Computed values

| Formula | System | Theory | Remark | Result |
|---|---|---|---|---|
| bond-breaking step that turns adsorbed SiCl₃N(CH₃)₂ into adsorbed SiCl₂N(CH₃)₂ plus chlorine adatom on Ni/Si-terminated NiSi(111) | - | r²SCAN+rVV10//rev-vdW-DF2 | not checked against measurements | reaction energy with each species adsorbed separately -1.89 eV |
| bare Cu(111) | reaction [C4H9S]* + Hf(NEtMe)4 → NEtMe* + [C4H9S]Hf(NEtMe)3* (Hf(NEtMe)4 = tetrakis(ethylmethylamido)hafnium) at a full inhibitor layer of butanethiol (bound by BuSH → C4H9S* + ½ H2; 6.1 per nm²), 1.48 nm² cell | optB88-vdW//r²SCAN+rVV10 | not checked against measurements; a product has no bond to the surface, and might desorb; a surface atom is drawn up, over an unknown barrier | reaction energy before product desorption, relative to the separated reactants 0.95 eV |
| pristine Ru(0001) surface | reaction MoCl4* → MoCl3* + Cl* (further dissociation; following MoCl5 → MoCl4* + Cl*; the grafted Mo is bonded to one Ru of the surface), cell cross-section 1.01 nm² parallel to the surface | RPBE//r²SCAN+rVV10 | not checked against measurements | best-site reaction energy to the product, among the sites sampled 0.22 eV |
| surface step Pt(CH₃)* + H* → Pt* + CH₄* on a Pt(111) surface | - | RPBE//rev-vdW-DF2 | this method puts whole depositions too far uphill | reaction energy with each species adsorbed separately 0.16 eV |
| clean molybdenum (110) surface | reaction Ru(EtCp)2 → Ru(EtCp)* + EtCp* (Ru(EtCp)2 = bis(ethylcyclopentadienyl)ruthenium) at a full inhibitor layer of 3-hexyne (bound by hexyne → C6H9* + ½ H2; 3.3 per nm²), less one molecule per cell,, cell footprint 1.54 nm² | r²SCAN+rVV10 | not checked against measurements; a spectator ligand has slipped on or left its metal; the inhibitors move aside, over an unknown barrier | reaction energy before product desorption, relative to the separated reactants 0.73 eV |
| bare (001) face of tetragonal-phase SrTiO₃, terminated by a SrO plane | etch step HF(g) → F (on 2 Sr) + H (on 1 O) (HF splitting its H-F bond, starting over Sr and O), simulation cell with a 1.21 nm² cross-section parallel to the surface | RPBE//r²SCAN+rVV10 | not checked against measurements | energy of the product relative to the separated reactants -1.94 eV |
| *Rh(CH₂CHCH₂)₃ + *O → *Rh(CH₂CHCH₂)₂ + *CH₂CHCH₂O on Rh(111) | - | RPBE//rev-vdW-DF2 | this method puts whole depositions too far uphill | reaction energy with each species adsorbed separately -0.92 eV |
| pristine Ir(111) surface | reaction Me* → CH2* + H* (ligand's decomposition on a metal; following CH4 → Me* + H), cell cross-section 1.02 nm² parallel to the surface | r²SCAN+rVV10 | not checked against measurements | reaction energy ΔE -0.04 eV |